Simulation summary

PET-OMat-S (machine-learned potential) predicts that silver-site magnesium (Mg_Ag) in NaY2AgSe4 (P2/m) (1 out of 4) has a substitution energy E_sub of -1.4 eV.
HSE06 gives Ti substituting for Zr in Zr2ZnN (R-3m) (1 in 14) a substitution energy E_sub of 0.0 eV.
r2SCAN predicts that vanadium-site niobium (Nb_V) (site 1 of 4) in TiV8Mo3 (P3m1) (1 out of 24) has a DOS within ~0.4 eV of E_F of 0.739 states/eV per atom.
r²SCAN+SOC gives the (10-10) surface of Zr3PtCu2Al3 (P-62m) (22.7 Å film) a calculated VBM–CBM gap of 0.0 eV.
r2SCAN predicts that tantalum-site molybdenum (Mo_Ta) in TaNi3 (P63/mmc) (1 out of 6) has a DOS within ~0.4 eV of E_F of 0.565 states/eV per atom.
BEEF-vdW gives a neutral Pt vacancy (14-fold site) in Pt3Ni4Ge4 (P3m1) (33-atom cell, from the pure elements) (remark: doubtful: it includes the strain energy of another functional's geometry) a formation energy of 0.5 eV.
HSE06 gives TaRh4Al5 (P4/mmm) a DOS within ~0.2 eV of E_F of 0.234 states/eV per atom.
PBEsol gives a slab cut parallel to the (11-20) plane of Co3Cu (approximately 7 Å thick, {110} in cubic notation, with platinum replacing the outermost copper) a magnetic moment per atom of 1.3 Bohr magnetons per atom.